## dilute Sb in Cu (200 °C)
PBEsol barriers and modes in the five-frequency model results
log10 solute diff. coeff. (cm2/s): -20.34